Ir-Cu-Zn compound Ir2CuZn4 (space group Cmmm, orthorhombic) by r2SCAN => formation energy per atom -0.27 eV atom⁻¹